compound	system	theory	remark	transition level above valence band of 4H-SiC (+1/-1) [eV]
near-interface H interstitial in nitrided SiO₂/4H-SiC on the polar faces	1.2 Å into the amorphous SiO2 from interface 2, the C face, (000-1), of 4H-SiC against nitrided SiO2, bonded to 1 N at charge +1, bonded to 1 O at charge -1	r2SCAN meta-GGA	one site in one model; the H stays a proton, with its electrons on the stack's own atoms; its depth differs with its charge; the same calculation in HSE06 missed its lab check	1.63